Simulation summary

crystal & symmetry & theory & calculated band gap [eV] \\
\hline
monoclinic SSiTe & P2_1/c & HSE06+D3 & 2.50 \\
RbSeO2F & Pnma & hybrid DFT (HSE06) & 3.92 \\
triclinic Cs2O2Sn & P-1 & r2SCAN+rVV10 & 1.75 \\
orthorhombic FHHgO & P2_12_12_1 & hybrid DFT (HSE06) & 2.84 \\
monoclinic Cl8Mn3Na & C2/m & r2SCANh & 0.92 \\
cubic F6K2MoNa & Fm-3m & r2SCAN+U & 4.31 \\
monoclinic BiIn3S6 & P2_1/m & hybrid DFT (HSE06) & 2.34 \\
double perovskite AlCa2NbO6 & - & an optimally tuned hybrid with spin-orbit coupling & 5.86 \\